r2SCAN+rVV10 gives the (010) surface of orthorhombic magnesium cadmium sulfide (MgCdS2) (#33) a surface energy of 0.65 J/m².

r2SCAN meta-GGA gives the (001) surface of monoclinic palladium zinc silicide (Pd2ZnSi) (#4) a surface energy of 1.29 J/m².

r2SCAN+rVV10 gives the (20-21) surface of AuHg2 (P63/mmc) (remark: perhaps lowered by a distortion) a surface energy of 0.47 J/m².

r2SCAN meta-GGA gives monoclinic intermetallic WNiPt(010) surface (#15) (without spin polarization) a surface energy of 2.67 J/m².

r2SCAN meta-GGA predicts that tetragonal intermetallic Au2NiAl(102) surface (#99) (without spin polarization) has a surface energy of 1.27 J/m².

r2SCAN meta-GGA gives the (110) surface of MgSc6Hf(AsO4)8 (I-42m) a surface energy of 0.71 J/m².

r2SCAN meta-GGA gives the (01-15) surface of rhombohedral silver cadmium bromide (AgCdBr3) (#148) (remark: perhaps lowered by a distortion) a surface energy of 0.11 J/m².

r2SCAN meta-GGA predicts that the (150) surface of TaB (Cmcm) has a surface energy of 3.68 J/m².